Computed values

formula & space group & functional & remark & result \\
\hline
Si0.6875Ge0.3125/Si0.875Sn0.125 on Si(110) & - & HSE06 + spin-orbit coupling & - & electron barrier from the first layer into the second -0.291 eV; hole barrier from the first layer into the second -0.188 eV; calculated first layer's gap 0.848 eV; calculated second layer's gap 0.370 eV \\
cubic BaF₂ (111)/cubic Na₃OCl (100) stack, lattice match 3 & - & r2SCAN+rVV10 & - & work of separation 0.558 J/m²; shortest distance across 2.20 Å; interface dipole -0.0721 eV \\
hexagonal WSe₂ (0001)/rhombohedral TeO₃ (0001) stack & - & r2SCAN+rVV10 & - & work of separation 0.645 J/m²; shortest distance across 1.68 Å; interface dipole -2.89 eV \\
rubidium fluorosulfite & P2₁/m, no. 11 & r2SCAN+rVV10 & - & formation energy -2.0 eV per atom \\
cubic LuN (100) covered by cubic Cu₃Au (100) & - & r2SCAN+rVV10 with HSE06 band edges & this method failed a lab check: a barrier's change between two metals on one substrate & electron barrier 0.0660 eV; hole barrier 0.998 eV \\
monoclinic LuTaO₄ (010) covered by hexagonal Cr₂AlC (0001) & - & r2SCAN+rVV10 with HSE06 band edges & this method failed a lab check: a barrier's change between two metals on one substrate & electron barrier 1.25 eV; hole barrier 4.46 eV \\
monolayer MoSeTe stacked on monolayer MoSSe & - & r2SCAN+rVV10 with HSE06 band edges & this method failed a lab check: barrier for holes & hole barrier from the lower sheet into the upper -0.543 eV \\
Sc₂O₃ (110) (bixbyite structure) covered by Ga (010) & - & r2SCAN+rVV10 with HSE06 band edges & - & electron barrier 2.15 eV \\